hexagonal Fe₃GaTa₂(10-10) surface (space group No. 194), 12.5 Å thick film by r²SCAN+rVV10 → WF 4.46 eV
monoclinic Te₃Ti₂(010) surface (space group No. 12), 7.5 Å thick film by DFT-PBEsol → WF 4.35 eV
cubic AuZn(001) surface (space group No. 198), 5.0 Å thick film by DFT-PBEsol → WF 4.76 eV
tetragonal BaIrRhSn₂(100) surface (space group No. 129), 4.6 Å thick film by DFT-r2SCAN → WF 3.34 eV